Within LAK, the CdZnSeTe (11-20) surface (P3m1) (8.5 Å film) is found to have an electron affinity of 3.51 eV.
The (100) surface of gallium aluminum antimonide (Ga2AlSb3) (Imm2) (8.7 Å film) was studied in HSE06@PBE, where its electron affinity equals 3.69 eV.